Simulation summary

trigonal GaAlNP (P3m1, No. 156), under biaxial strain of +2% in the (0001) plane, other dimensions fixed / LDA / strain-induced change in total energy 10.21 meV atom⁻¹ / mean in-plane stress σ∥ (positive = tensile) 5.324 GPa
monoclinic GeSi2N4 (P2_1/m, No. 11), (001) in-plane biaxial strain of +1.6% / PBE / largest Ge–ligand distance in the first coordination shell 1.885 Å / εzz (z normal to the (001) plane) -1.194 %
MoSnSi (P3212), -1% biaxial strain in the (0001) plane / LDA (remark: doubtful: the gap is so narrow that the bands may be crossed or inverted) / theoretical band gap 0.1 eV
hexagonal WMoRu6 (P-6m2, No. 187) / MACE-MPA-0 (machine-learned potential) / V/N 14 Å3/atom
monoclinic W4S3Se5 (Pm, No. 6), applied [010]–[001] shear of +3.6% / MACE-MPA-0+D3(BJ) (machine-learned potential) / strain-induced change in total energy 1.168 meV atom⁻¹ / σ_shear 0.507 GPa
WMo2S6, sheet, +1.6% biaxial strain in its plane / HSE06@PBE / theoretical band gap 2.1 eV
monoclinic HfPtS4 (P2/m, No. 10), (100) in-plane biaxial strain of -2.4% / GW (G0W0 from LDA) (remark: doubtful: the step to a band edge, which was taken from another method's bands, may not hold here) / theoretical smallest valence-to-conduction band gap at the same k-point 1.512 eV
rhombohedral Sn4S7Te (R3m, No. 160), (0001) in-plane biaxial strain of +1% / PBEsol / V/N 25 Å3/atom
cubic V3Al2B (P4_132, No. 213) / PBE / enthalpy of formation -0.3 eV atom⁻¹
rhombohedral PbZnSe2 (R3m, No. 160) / PBE / enthalpy of formation -0.5 eV atom⁻¹
cubic Sr2HfGeO6 (Fm-3m, No. 225) / r2SCAN / enthalpy of formation -3.1 eV atom⁻¹
trigonal CdHgZn2S4 (P3m1, No. 156) / GW (G0W0 from PBE) / theoretical smallest valence-to-conduction band gap at the same k-point 1.230 eV
SnVS2Se2 (P-6m2) / LDA (remark: doubtful: it includes the strain energy of another functional's geometry) / enthalpy of formation -0.5 eV atom⁻¹
Li3Zn (Fm-3m) / PBEsol / lowest zone-center optical phonon frequency (negative if imaginary) 183.2 cm^-1
tetragonal Ag3CuCo2Sn2 (P-4m2, No. 115) / PET-OMat-S (machine-learned potential) (remark: without LO-TO splitting) / highest optical phonon frequency at Γ 190 cm^-1
tetragonal calcium hydride chloride (CaHCl) (P4/nmm, No. 129) / PBE / theoretical band gap 3.9 eV
Zr2TiGeO8 (Cm) / PBEsol / V/N 13 Å3/atom
rhombohedral TiBiSc2O6 (R3, No. 146), in the TiBiFe2O6 lattice / LAK / maximum local spin moment 0.364 μ_B
KCd4La (F-43m) / PET-MAD-S 1.6 (machine-learned potential) / enthalpy of formation -0.2 eV atom⁻¹
monoclinic In3AlSb2As2 (C2, No. 5), (100) in-plane biaxial strain of -0.8% / WC (remark: doubtful: the gap is so narrow that the bands may be crossed or inverted) / theoretical smallest valence-to-conduction band gap at the same k-point 0.116 eV
layered hexagonal aluminum nitride, (10-10) in-plane biaxial strain of -1.5% / PBE / theoretical band gap 3.4 eV [observed: unstrained AlN (2H, P63mc): band gap = 6.2 eV (direct)]
NbWMo2 (Fm-3m) / PBE / electronic DOS in a window of about ±0.2 eV centered on the Fermi energy 0.496 states/eV per atom / average electron speed at the Fermi level 6.871 10⁵ m/s
monoclinic Pt7NiGe2Si6 (Pm, No. 6), uniaxial strain ε = +1.6% along [100] / SevenNet-0 (machine-learned potential) / V/N 15 Å3/atom
orthorhombic molybdenum tetraboride (MoB4) (Immm, No. 71) / PBE / theoretical band gap 0.0 eV
tetragonal LiYZn6P5 (I4mm, No. 107) / PBE / enthalpy of formation -0.3 eV atom⁻¹
cubic Li3In (Fm-3m, No. 225) / PBEsol (remark: doubtful) / V/N 18 Å3/atom
orthorhombic ZrTiSi4 (F222, No. 22), (010) in-plane biaxial strain of +0.8% / r2SCAN / electronic DOS in a window of about ±0.2 eV centered on the Fermi energy 0.334 states/eV per atom / strain-induced change in total energy 2.464 meV atom⁻¹ / mean in-plane stress σ∥ (positive = tensile) 3.254 GPa
cubic hafnium oxide / GW (G0W0 from PBE) / theoretical smallest valence-to-conduction band gap at the same k-point 5.330 eV [observed: HfO2 (phase not stated): smallest direct gap = 5.9 eV]
V7MnO12 (R-3) / PBE+U / enthalpy of formation -2.3 eV atom⁻¹
gahnite (zinc aluminate), uniaxial strain ε = +1.5% along [111] / HSE06@PBE / theoretical band gap 5.8 eV
orthorhombic TiWSi4 (Amm2, No. 38), (001) in-plane biaxial strain of -2.4% / TPSS / electronic DOS in a window of about ±0.2 eV centered on the Fermi energy 0.564 states/eV per atom / mean in-plane stress σ∥ (positive = tensile) -6.920 GPa
orthorhombic NiAuSn8 (C222, No. 21), -2.25% strain along the [010] axis, no transverse cell relaxation / PBEsol / average distance from each atom to its closest neighbor 2.700 Å / minimum first-shell coordination distance d_min of Ni 2.681 Å / largest Ni–ligand distance in the first coordination shell 2.691 Å